{"formula": "orthorhombic yttrium(III) fluoride", "case": "interstitial Ga diffusion, charge state +3", "xc": "HSE06", "migration barrier along [0 1 0] [eV]": 1.93}
{"formula": "garnet Y3Al5O12", "case": "interstitial Cu diffusion, charge state +2, unpaired electrons: 1", "xc": "HSE06", "remark": "this method missed its lab check", "migration barrier along [1 -1 -1] [eV]": 0.56}
{"formula": "orthorhombic disilicon dinitride oxide", "case": "interstitial Cu diffusion, charge state 0, unpaired electrons: 1", "xc": "r2SCAN", "migration barrier along [0 0 1] [eV]": 0.28, "diffusion barrier in the (1 0 0) plane (upper limit) [eV]": 2.96}
{"formula": "BN", "sg": "P63/mmc", "case": "Ti migration by the interstitial mechanism, hexagonal, charge +2, unpaired electrons: 2", "xc": "r2SCAN", "migration barrier in the (0 0 1) plane [eV]": 0.90}
{"formula": "corundum aluminum(III) oxide", "case": "interstitial Hf diffusion, charge state +2", "xc": "HSE06", "migration barrier along [0 0 1] [eV]": 2.86}
{"formula": "ordered zincblende Si0.5Ge0.5", "case": "interstitial Ta diffusion, charge state +1, unpaired electrons: 2", "xc": "RPA+ on HSE06's orbitals", "energy barrier for migration in three dimensions [eV]": 2.09}
{"formula": "zincblende gallium monophosphide", "case": "interstitial Br diffusion, charge state +1", "xc": "HSE06", "3D migration energy barrier Em [eV]": 1.09}
{"formula": "HfSiO4", "case": "Cl migration by the interstitial mechanism, zircon-type, charge +1", "xc": "HSE06", "remark": "The lowest form's or the saddle's largest moves, in the smaller cell and then in HSE06, add up to over 0.8 Å, so HSE06's value is less sure; this method missed its lab check", "migration barrier along [0 0 1] [eV]": 0.22}